CuLaPt$_{4}$ (Cmmm, #65)
functional: DFT-PBE
remark: doubtful: it includes the strain energy of another functional's geometry
enthalpy of mixing ΔH$_{mix}$ from the P6/mmm end members LaCu$_{5}$ and LaPt$_{5}$: -66.81 meV per atom